Computed values

Within r2SCAN meta-GGA, a (101) slab of As2O5 (space group P41212, tetragonal) (As termination above O and O) is found to have a vertical relaxation of surface arsenic (negative towards the centre of the slab) of -0.04 Å.
The Se_S defect in PtS (space group P42/mmc, tetragonal) (in the growth limit that most favours this defect) was studied in r²SCAN with HSE06 band edges, where its defect formation energy ΔHD,q (q = 0, EF = EV) equals 0.21 eV.
Within r²SCAN with HSE06 band edges, the H_i defect in CrMnK3O8 (space group R3m, rhombohedral) (remark: further charges may be stable; Its formation energy is below zero at every Fermi level, so either the crystal takes up this defect in bulk, or a competing phase that would limit it isn't listed) is found to have a zero-phonon line for hole capture in charge state 0 of 0.78 eV, a relaxation energy for hole capture in charge state 0 of 0.69 eV, a mean phonon energy Eph for capture of a hole by the 0 charge state of 78 meV, a S (Huang–Rhys, lower bound) for h⁺ capture at q = 0 of 8.8 and a classical barrier ΔEb for non-radiative hole capture in the 0 charge state of 0.00 eV.
Within r²SCAN with HSE06 band edges, the Dy_Sr defect in CuSrSbOSe2 (space group P21/m, monoclinic) (in the growth limit that most favours this defect) is found to have a defect formation energy ΔHD,q (q = +1, EF = EV) of 0.38 eV, a defect formation energy ΔHD,q (q = 0, EF = EV) of 1.97 eV and a defect formation energy ΔHD,q (q = -1, EF = EV) of 3.07 eV.
The Sr_i defect in Sr3TeS2 (space group Immm, orthorhombic) (in the growth limit that most favours this defect) was studied in r²SCAN+rVV10 with HSE06 band edges (remark: further charges may be stable), where its defect formation energy ΔHD,q (q = +2, EF = EV) equals -1.03 eV, its defect formation energy ΔHD,q (q = +1, EF = EV) equals 1.45 eV and its defect formation energy ΔHD,q (q = 0, EF = EV) equals 4.06 eV.
Within r2SCAN meta-GGA, a (110) slab of spinel Ga2MgO4 (half a plane of Ga termination above O, from the bulk band edges) is found to have an electron affinity χ of 2.95 eV.
The (01-15) surface of BaCo2(PO4)2 (space group R-3) (ending in O over O, from the bulk band edges) was studied in r²SCAN+U, where its electron affinity χ equals 4.07 eV.
A nearest-neighbor Ge_In–Mg_In pair in bixbyite In2O3 (space group Ia-3, cubic) was studied in HSE06 hybrid DFT, where its M_tot (q = +1) equals 1 μ_B and its M_tot (q = 0) equals 0 μ_B.
The (101) surface of BaFe2As2 (space group I4/mmm) (ending in half a plane of Ba over Fe) was studied in r2SCAN meta-GGA, where its surface formation energy equals 0.88 J/m².
Within r2SCAN meta-GGA, Sn as a dilute alloying solute in GaMg2Li (space group Fm-3m, cubic) (remark: it replaces Ga) is found to have a solution energy at the solubility limit of 0.72 eV and a change in volume on solute incorporation of 12.4 Å³ per solute atom.
O vacancy in BaSrTi2O6 (space group I4mm) (site 4b at 0 0.5 0.01, in the growth that favours it most) was studied in r²SCAN with HSE06 band edges (remark: further charges may be stable; By its imaginary polar vibration the perfect crystal would distort at 0 K, and these numbers are for the undistorted form), where its defect formation energy ΔHD,q (q = +2, EF = EV) equals -6.22 eV, its defect formation energy ΔHD,q (q = +1, EF = EV) equals -2.89 eV and its defect formation energy ΔHD,q (q = 0, EF = EV) equals 0.45 eV.
A (0001) slab of Sn3Zr5 (space group P63/mcm, hexagonal) (half a plane of Zr termination above Zr3Sn3) was studied in r2SCAN meta-GGA, where its work function equals 3.26 eV.
Within HSE06 hybrid DFT, a (110) slab of MoTaSr2O6 (space group I4/m, tetragonal) (O termination above TaMoO2, from the bulk band edges) is found to have an electron affinity χ of 2.03 eV.
The (211) surface of cubic perovskite SrCrO3 (space group Pm-3m) (ending in half a plane of O over SrCrO) was studied in r2SCAN meta-GGA, where its isotropic part of the surface stress tensor (positive for tension) equals -0.3 N/m.
The (010) surface of Ti3Rh5 (space group Pbam) (ending in half a plane of TiRh over Rh) was studied in r2SCAN meta-GGA, where its work function equals 3.89 eV.
A (11-20) slab of ordered In0.5Al0.5Sb (space group R3m, rhombohedral) (InAlSb2 termination above InAlSb2) was studied in r²SCAN+rVV10, where its vertical relaxation of surface indium (negative towards the centre of the slab) equals -0.45 Å and its vertical relaxation of surface aluminum (negative towards the centre of the slab) equals -0.62 Å.